Calculated properties

Crystal	Case	Theory	Remark	Result
gaseous NbBr3	name: niobium tribromide	G0W0@ωB97X-D3(BJ)//ωB97X-D3(BJ)	not checked against measurements	electron binding energy of occupied level 1, numbered downward from the highest with degenerate levels taken together 8.1 eV; electron binding energy of occupied level 2, numbered downward from the highest with degenerate levels taken together 8.9 eV; electron binding energy of occupied level 3, numbered downward from the highest with degenerate levels taken together 10.8 eV; electron binding energy of occupied level 4, numbered downward from the highest with degenerate levels taken together 11.3 eV; electron binding energy of occupied level 5, numbered downward from the highest with degenerate levels taken together 11.5 eV; electron binding energy of occupied level 6, numbered downward from the highest with degenerate levels taken together 11.7 eV
gaseous Ga(tBu)3	name: tris(tert-butyl)gallium	G0W0@ωB97X-D3(BJ)//ωB97X-D3(BJ)	-	electron binding energy of occupied level 1, numbered downward from the highest with degenerate levels taken together 8.3 eV
gaseous GaH2(PH3)	name: dihydrido(phosphine)gallium	G0W0@ωB97X-D3(BJ)//ωB97X-D3(BJ)	not checked against measurements	electron binding energy of occupied level 1, numbered downward from the highest with degenerate levels taken together 6.7 eV; electron binding energy of occupied level 2, numbered downward from the highest with degenerate levels taken together 10.3 eV; electron binding energy of occupied level 3, numbered downward from the highest with degenerate levels taken together 10.7 eV; electron binding energy of occupied level 4, numbered downward from the highest with degenerate levels taken together 11.0 eV; electron binding energy of occupied level 5, numbered downward from the highest with degenerate levels taken together 11.2 eV; electron binding energy of occupied level 6, numbered downward from the highest with degenerate levels taken together 14.6 eV
gaseous SiH2(CF3)	name: dihydrido(trifluoromethyl)silicon	G0W0@ωB97X-D3(BJ)//ωB97X-D3(BJ)	not checked against measurements	electron binding energy of occupied level 1, numbered downward from the highest with degenerate levels taken together 9.7 eV; electron binding energy of occupied level 2, numbered downward from the highest with degenerate levels taken together 12.7 eV; electron binding energy of occupied level 3, numbered downward from the highest with degenerate levels taken together 13.5 eV; electron binding energy of occupied level 4, numbered downward from the highest with degenerate levels taken together 13.8 eV; electron binding energy of occupied level 5, numbered downward from the highest with degenerate levels taken together 15.2 eV; electron binding energy of occupied level 6, numbered downward from the highest with degenerate levels taken together 15.8 eV
gaseous AlCl3(NMe3)	name: trichloro(trimethylamine)aluminium	G0W0@ωB97X-D3(BJ)//ωB97X-D3(BJ)	-	electron binding energy of occupied level 1, numbered downward from the highest with degenerate levels taken together 11.0 eV
gaseous Ru(allyl)2(CO)2	name: bis(allyl)dicarbonylruthenium	G0W0@ωB97X-D3(BJ)//ωB97X-D3(BJ)	not checked against measurements	electron binding energy of occupied level 1, numbered downward from the highest with degenerate levels taken together 8.4 eV; electron binding energy of occupied level 2, numbered downward from the highest with degenerate levels taken together 8.5 eV; electron binding energy of occupied level 3, numbered downward from the highest with degenerate levels taken together 8.7 eV; electron binding energy of occupied level 4, numbered downward from the highest with degenerate levels taken together 9.2 eV; electron binding energy of occupied level 5, numbered downward from the highest with degenerate levels taken together 9.6 eV; electron binding energy of occupied level 6, numbered downward from the highest with degenerate levels taken together 10.9 eV
gaseous ZnCl2(NHMe2)	name: dichloro(dimethylamine)zinc	G0W0@ωB97X-D3(BJ)//ωB97X-D3(BJ)	-	electron binding energy of occupied level 1, numbered downward from the highest with degenerate levels taken together 10.6 eV
gaseous SiCl2(OH)	name: dichloro(hydroxo)silicon	G0W0@ωB97X-D3(BJ)//ωB97X-D3(BJ)	not checked against measurements	electron binding energy of occupied level 1, numbered downward from the highest with degenerate levels taken together 9.2 eV; electron binding energy of occupied level 2, numbered downward from the highest with degenerate levels taken together 12.2 eV; electron binding energy of occupied level 3, numbered downward from the highest with degenerate levels taken together 12.4 eV; electron binding energy of occupied level 4, numbered downward from the highest with degenerate levels taken together 12.6 eV; electron binding energy of occupied level 5, numbered downward from the highest with degenerate levels taken together 13.0 eV; electron binding energy of occupied level 6, numbered downward from the highest with degenerate levels taken together 13.7 eV
gaseous NbMe4	name: tetramethylniobium	G0W0@ωB97X-D3(BJ)//ωB97X-D3(BJ)	not checked against measurements	electron binding energy of occupied level 1, numbered downward from the highest with degenerate levels taken together 6.6 eV; electron binding energy of occupied level 2, numbered downward from the highest with degenerate levels taken together 9.6 eV; electron binding energy of occupied level 3, numbered downward from the highest with degenerate levels taken together 10.0 eV; electron binding energy of occupied level 4, numbered downward from the highest with degenerate levels taken together 10.3 eV; electron binding energy of occupied level 5, numbered downward from the highest with degenerate levels taken together 13.4 eV; electron binding energy of occupied level 6, numbered downward from the highest with degenerate levels taken together 13.9 eV
gaseous MgEt(OH)	name: ethyl(hydroxo)magnesium	G0W0@ωB97X-D3(BJ)//ωB97X-D3(BJ)	-	electron binding energy of occupied level 1, numbered downward from the highest with degenerate levels taken together 9.1 eV
gaseous IrO2F2	name: difluorodioxoiridium	G0W0@ωB97X-D3(BJ)//ωB97X-D3(BJ)	not checked against measurements	electron binding energy of occupied level 1, numbered downward from the highest with degenerate levels taken together 10.9 eV; electron binding energy of occupied level 2, numbered downward from the highest with degenerate levels taken together 11.5 eV; electron binding energy of occupied level 3, numbered downward from the highest with degenerate levels taken together 13.5 eV; electron binding energy of occupied level 4, numbered downward from the highest with degenerate levels taken together 13.7 eV; electron binding energy of occupied level 5, numbered downward from the highest with degenerate levels taken together 14.6 eV; electron binding energy of occupied level 6, numbered downward from the highest with degenerate levels taken together 15.1 eV
gaseous SnF3Br	name: bromotrifluorotin	G0W0@ωB97X-D3(BJ)//ωB97X-D3(BJ)	-	electron binding energy of occupied level 1, numbered downward from the highest with degenerate levels taken together 12.5 eV
gaseous SnMe2Cl2	name: dichlorodimethyltin	G0W0@ωB97X-D3(BJ)//ωB97X-D3(BJ)	-	electron binding energy of occupied level 1, numbered downward from the highest with degenerate levels taken together 10.8 eV
gaseous Fe(CO)4(NMe3)	name: tetracarbonyl(trimethylamine)iron	G0W0@ωB97X-D3(BJ)//ωB97X-D3(BJ)	not checked against measurements	electron binding energy of occupied level 1, numbered downward from the highest with degenerate levels taken together 7.3 eV; electron binding energy of occupied level 2, numbered downward from the highest with degenerate levels taken together 8.5 eV; electron binding energy of occupied level 3, numbered downward from the highest with degenerate levels taken together 11.1 eV; electron binding energy of occupied level 4, numbered downward from the highest with degenerate levels taken together 13.7 eV; electron binding energy of occupied level 5, numbered downward from the highest with degenerate levels taken together 14.0 eV; electron binding energy of occupied level 6, numbered downward from the highest with degenerate levels taken together 14.1 eV
gaseous Zn(SMe)2	name: bis(methanethiolato)zinc	G0W0@ωB97X-D3(BJ)//ωB97X-D3(BJ)	-	electron binding energy of occupied level 1, numbered downward from the highest with degenerate levels taken together 9.1 eV
gaseous WF5(OEt)	name: ethoxopentafluorotungsten	G0W0@ωB97X-D3(BJ)//ωB97X-D3(BJ)	not checked against measurements	electron binding energy of occupied level 1, numbered downward from the highest with degenerate levels taken together 12.7 eV; electron binding energy of occupied level 2, numbered downward from the highest with degenerate levels taken together 12.8 eV; electron binding energy of occupied level 3, numbered downward from the highest with degenerate levels taken together 14.3 eV; electron binding energy of occupied level 4, numbered downward from the highest with degenerate levels taken together 14.6 eV; electron binding energy of occupied level 5, numbered downward from the highest with degenerate levels taken together 14.6 eV; electron binding energy of occupied level 6, numbered downward from the highest with degenerate levels taken together 14.7 eV
gaseous BH(AsH3)	name: (arsine)hydridoboron	G0W0@ωB97X-D3(BJ)//ωB97X-D3(BJ)	not checked against measurements; a ground state's spin is unsure; a species has a lower, rearranged form	electron binding energy of occupied level 1, numbered downward from the highest with degenerate levels taken together 7.1 eV; electron binding energy of occupied level 2, numbered downward from the highest with degenerate levels taken together 8.1 eV; electron binding energy of occupied level 3, numbered downward from the highest with degenerate levels taken together 12.1 eV; electron binding energy of occupied level 4, numbered downward from the highest with degenerate levels taken together 12.7 eV; electron binding energy of occupied level 5, numbered downward from the highest with degenerate levels taken together 14.0 eV; electron binding energy of occupied level 6, numbered downward from the highest with degenerate levels taken together 14.4 eV
gaseous InMe(AsH3)	name: (arsine)(methyl)indium	G0W0@ωB97X-D3(BJ)//ωB97X-D3(BJ)	-	electron binding energy of occupied level 1, numbered downward from the highest with degenerate levels taken together 7.2 eV
gaseous GeH2(NH2)	name: amidodihydridogermanium	G0W0@ωB97X-D3(BJ)//ωB97X-D3(BJ)	not checked against measurements	electron binding energy of occupied level 1, numbered downward from the highest with degenerate levels taken together 7.9 eV; electron binding energy of occupied level 2, numbered downward from the highest with degenerate levels taken together 10.3 eV; electron binding energy of occupied level 3, numbered downward from the highest with degenerate levels taken together 11.3 eV; electron binding energy of occupied level 4, numbered downward from the highest with degenerate levels taken together 12.0 eV; electron binding energy of occupied level 5, numbered downward from the highest with degenerate levels taken together 12.4 eV; electron binding energy of occupied level 6, numbered downward from the highest with degenerate levels taken together 13.1 eV
gaseous PCl2(SMe)	name: dichloro(methanethiolato)phosphine	G0W0@ωB97X-D3(BJ)//ωB97X-D3(BJ)	-	electron binding energy of occupied level 1, numbered downward from the highest with degenerate levels taken together 9.9 eV; electron binding energy of occupied level 2, numbered downward from the highest with degenerate levels taken together 10.0 eV; electron binding energy of occupied level 3, numbered downward from the highest with degenerate levels taken together 11.6 eV; electron binding energy of occupied level 4, numbered downward from the highest with degenerate levels taken together 12.2 eV; electron binding energy of occupied level 5, numbered downward from the highest with degenerate levels taken together 13.0 eV; electron binding energy of occupied level 6, numbered downward from the highest with degenerate levels taken together 13.3 eV
gaseous InH2(OH)	name: dihydrido(hydroxo)indium	G0W0@ωB97X-D3(BJ)//ωB97X-D3(BJ)	-	electron binding energy of occupied level 1, numbered downward from the highest with degenerate levels taken together 10.8 eV
gaseous AlMe3(PH3)	name: trimethyl(phosphine)aluminium	G0W0@ωB97X-D3(BJ)//ωB97X-D3(BJ)	-	electron binding energy of occupied level 1, numbered downward from the highest with degenerate levels taken together 9.5 eV
gaseous CrF	name: chromium monofluoride	G0W0@ωB97X-D3(BJ)//ωB97X-D3(BJ)	not checked against measurements	electron binding energy of occupied level 1, numbered downward from the highest with degenerate levels taken together 8.0 eV; electron binding energy of occupied level 2, numbered downward from the highest with degenerate levels taken together 9.3 eV; electron binding energy of occupied level 3, numbered downward from the highest with degenerate levels taken together 9.6 eV; electron binding energy of occupied level 4, numbered downward from the highest with degenerate levels taken together 12.7 eV; electron binding energy of occupied level 5, numbered downward from the highest with degenerate levels taken together 13.3 eV; electron binding energy of occupied level 6, numbered downward from the highest with degenerate levels taken together 13.5 eV
gaseous Ga(tBu)2	name: bis(tert-butyl)gallium	G0W0@ωB97X-D3(BJ)//ωB97X-D3(BJ)	not checked against measurements	electron binding energy of occupied level 1, numbered downward from the highest with degenerate levels taken together 6.6 eV; electron binding energy of occupied level 2, numbered downward from the highest with degenerate levels taken together 8.1 eV; electron binding energy of occupied level 3, numbered downward from the highest with degenerate levels taken together 8.6 eV; electron binding energy of occupied level 4, numbered downward from the highest with degenerate levels taken together 11.1 eV; electron binding energy of occupied level 5, numbered downward from the highest with degenerate levels taken together 11.6 eV; electron binding energy of occupied level 6, numbered downward from the highest with degenerate levels taken together 11.8 eV
gaseous GeH3(OiPr)	name: isopropoxygermane	G0W0@ωB97X-D3(BJ)//ωB97X-D3(BJ)	-	electron binding energy of occupied level 1, numbered downward from the highest with degenerate levels taken together 10.2 eV; electron binding energy of occupied level 2, numbered downward from the highest with degenerate levels taken together 10.9 eV; electron binding energy of occupied level 3, numbered downward from the highest with degenerate levels taken together 12.2 eV; electron binding energy of occupied level 4, numbered downward from the highest with degenerate levels taken together 12.5 eV; electron binding energy of occupied level 5, numbered downward from the highest with degenerate levels taken together 12.9 eV; electron binding energy of occupied level 6, numbered downward from the highest with degenerate levels taken together 13.5 eV
gaseous HfCp2Br	name: bromobis(cyclopentadienyl)hafnium	G0W0@ωB97X-D3(BJ)//ωB97X-D3(BJ)	not checked against measurements	electron binding energy of occupied level 1, numbered downward from the highest with degenerate levels taken together 5.8 eV; electron binding energy of occupied level 2, numbered downward from the highest with degenerate levels taken together 8.5 eV; electron binding energy of occupied level 3, numbered downward from the highest with degenerate levels taken together 9.2 eV; electron binding energy of occupied level 4, numbered downward from the highest with degenerate levels taken together 9.5 eV; electron binding energy of occupied level 5, numbered downward from the highest with degenerate levels taken together 9.7 eV; electron binding energy of occupied level 6, numbered downward from the highest with degenerate levels taken together 9.9 eV
gaseous SiHF2Cl	name: chlorodifluorosilane	G0W0@ωB97X-D3(BJ)//ωB97X-D3(BJ)	-	electron binding energy of occupied level 1, numbered downward from the highest with degenerate levels taken together 13.0 eV; electron binding energy of occupied level 2, numbered downward from the highest with degenerate levels taken together 13.1 eV; electron binding energy of occupied level 3, numbered downward from the highest with degenerate levels taken together 14.1 eV; electron binding energy of occupied level 4, numbered downward from the highest with degenerate levels taken together 15.8 eV; electron binding energy of occupied level 5, numbered downward from the highest with degenerate levels taken together 16.1 eV; electron binding energy of occupied level 6, numbered downward from the highest with degenerate levels taken together 16.5 eV
gaseous LaMeCl2	name: dichloro(methyl)lanthanum	G0W0@ωB97X-D3(BJ)//ωB97X-D3(BJ)	not checked against measurements	electron binding energy of occupied level 1, numbered downward from the highest with degenerate levels taken together 9.1 eV; electron binding energy of occupied level 2, numbered downward from the highest with degenerate levels taken together 11.1 eV; electron binding energy of occupied level 3, numbered downward from the highest with degenerate levels taken together 11.3 eV; electron binding energy of occupied level 4, numbered downward from the highest with degenerate levels taken together 11.5 eV; electron binding energy of occupied level 5, numbered downward from the highest with degenerate levels taken together 11.9 eV; electron binding energy of occupied level 6, numbered downward from the highest with degenerate levels taken together 13.5 eV
gaseous SnCl2I	name: dichloroiodotin	G0W0@ωB97X-D3(BJ)//ωB97X-D3(BJ)	not checked against measurements	electron binding energy of occupied level 1, numbered downward from the highest with degenerate levels taken together 9.3 eV; electron binding energy of occupied level 2, numbered downward from the highest with degenerate levels taken together 10.4 eV; electron binding energy of occupied level 3, numbered downward from the highest with degenerate levels taken together 10.6 eV; electron binding energy of occupied level 4, numbered downward from the highest with degenerate levels taken together 11.6 eV; electron binding energy of occupied level 5, numbered downward from the highest with degenerate levels taken together 11.8 eV; electron binding energy of occupied level 6, numbered downward from the highest with degenerate levels taken together 12.0 eV
gaseous SiMe2(OMe)2	name: dimethoxydimethylsilane	G0W0@ωB97X-D3(BJ)//ωB97X-D3(BJ)	-	electron binding energy of occupied level 1, numbered downward from the highest with degenerate levels taken together 10.5 eV; electron binding energy of occupied level 2, numbered downward from the highest with degenerate levels taken together 10.9 eV; electron binding energy of occupied level 3, numbered downward from the highest with degenerate levels taken together 12.0 eV; electron binding energy of occupied level 4, numbered downward from the highest with degenerate levels taken together 12.1 eV; electron binding energy of occupied level 5, numbered downward from the highest with degenerate levels taken together 13.1 eV; electron binding energy of occupied level 6, numbered downward from the highest with degenerate levels taken together 13.9 eV
gaseous HCOOH	name: formic acid	G0W0@ωB97X-D3(BJ)//ωB97X-D3(BJ)	-	electron binding energy of occupied level 1, numbered downward from the highest with degenerate levels taken together 11.6 eV; electron binding energy of occupied level 2, numbered downward from the highest with degenerate levels taken together 12.7 eV; electron binding energy of occupied level 3, numbered downward from the highest with degenerate levels taken together 15.1 eV; electron binding energy of occupied level 4, numbered downward from the highest with degenerate levels taken together 16.1 eV; electron binding energy of occupied level 5, numbered downward from the highest with degenerate levels taken together 17.4 eV; electron binding energy of occupied level 6, numbered downward from the highest with degenerate levels taken together 18.3 eV
gaseous W(OMe)2	name: dimethoxotungsten	G0W0@ωB97X-D3(BJ)//ωB97X-D3(BJ)	not checked against measurements; a ground state's spin is unsure	electron binding energy of occupied level 1, numbered downward from the highest with degenerate levels taken together 6.2 eV; electron binding energy of occupied level 2, numbered downward from the highest with degenerate levels taken together 7.6 eV; electron binding energy of occupied level 3, numbered downward from the highest with degenerate levels taken together 7.8 eV; electron binding energy of occupied level 4, numbered downward from the highest with degenerate levels taken together 11.2 eV; electron binding energy of occupied level 5, numbered downward from the highest with degenerate levels taken together 12.2 eV; electron binding energy of occupied level 6, numbered downward from the highest with degenerate levels taken together 15.2 eV